Within r2SCAN meta-GGA, a Ga atom (bonded to 5 O and 1 H; to 5 O without the defect; 1.97 Å from the defect) at interstitial H (charge -1; as H on metal; nearest metals Ga at 1.6 Å, Ga at 2.0 Å, Zn at 2.6 Å, Zn at 3.1 Å and In at 3.3 Å) in amorphous In-Ga-Zn oxide (In:Ga:Zn = 2:1:3) (remark: not checked against measurements; a learned potential made the glass; usually not the lowest form at this charge; without the cell's charged background, about 0.2 eV higher per unit of positive charge; with the core hole its sign may differ) is found to have an initial-state Ga 1s core-level shift (CLS) from the mean Ga binding energy in the defect-free film of -0.09 eV and an initial-state Ga 1s core-level shift (CLS) from the same atom's binding energy in the pristine structure of -0.14 eV.

Within r2SCAN on HSE06 geometries, Ge on Si's site next to interstitial O in α-quartz SiO2 (P3221) (charge -1, spin 1/2, about C1 symmetry, nucleus: Si with 5 O at 1.64 to 1.79 Å, 1.7 Å from the atom with the most spin) (remark: the isotropic part lacks core polarization) is found to have a ²⁹Si isotropic hyperfine coupling constant of 43.4 MHz and an anisotropic part b of the silicon-29 hyperfine interaction (where A∥ = a + 2b) of -1.39 MHz.